Within DFT-r2SCAN, the barium copper zinc arsenide BaCuZnAs2 (I-4m2) is found to have a bulk modulus of 59 GPa.
lepidocrocite (FeO2H) (Cmcm) was studied in DFT-r2SCAN, where its bulk modulus equals 167 GPa. Measurements on FeO2H (goethite, Pnma) find a bulk modulus of 129 GPa (powder, 298 K, synchrotron XRD).